Computed values

With r2SCAN+rVV10, we obtain for 3R-NbS2 a magnetic moment per atom of 0.0 μ_B/atom.
With r2SCAN, we obtain for Li2CdSnGe in Imma a mean atomic volume of 20 Å^3/atom.
With r2SCAN+U, we obtain for La16Ti11ReO48 in R-3 a mean atomic volume of 12 Å^3/atom.
With PET-MAD, harmonic, on a structure that the potential relaxed and DFT didn't, we obtain for YZnGaO4 in Pnma a lowest zone-center optical phonon frequency (MLIP, imaginary shown as negative) of 61 cm⁻¹, a highest zone-centre mode wavenumber from an ML force field neglecting LO/TO splitting of 707 cm⁻¹, a MLIP-predicted frequency of the softest cell-doubling mode (negative for an unstable mode) of 43 cm⁻¹, a most negative phonon frequency (MLIP, 0 if no imaginary modes) of 0 cm⁻¹, a highest phonon frequency from a machine-learned interatomic potential of 729 cm⁻¹ and a MLIP-predicted mean phonon wavenumber of 326 cm⁻¹.
Calculations on ilmenite AgSbO3 in R-3 with r2SCAN+rVV10 yield a formation energy from the elements of -1.2 eV/atom.
With r2SCAN+U, we obtain for Al2VO4 in Pmmn a compression modulus of 215 GPa.
With r2SCAN+rVV10, we obtain for ordered Hg0.75Zn0.25Te in I-42m a crystallographic density Dx of 7.43 g/cm3, a signed distance to the hull of all other phases (positive above) of 4 meV/atom, a cohesive energy Ec of 1.99 eV/atom and a total density of states (TDOS) at EF of 0.00 per eV per atom.
With r2SCAN, we obtain for LuFeBC in Pmc21 a maximum magnetic moment on an individual atom of 2.02 Bohr magnetons, a volume magnetization μ0M of 0.48 T, an abs(P(EF)) of 26 % and an energy advantage of parallel spin alignment over the best alternative arrangement of 33.2 meV per magnetic atom.
Calculations on MgCrSi in P4/nmm with r2SCAN yield a compression modulus of 76 GPa.
Calculations on SrTi2H6 in P-1 with r2SCAN yield a maximum magnetic moment on an individual atom of 0.36 Bohr magnetons, a volume magnetization μ0M of 0.00 T, an abs(P(EF)) of 0.00 % and an energy advantage of parallel spin alignment over the best alternative arrangement of -16 meV per magnetic atom.
Calculations on Sc8Ti10N21 in Cm with r2SCAN yield a compression modulus of 201 GPa.
Calculations on MnNi2Al3 in P-3m1 with r2SCAN yield a magnetic moment per atom of 0.0 μ_B/atom.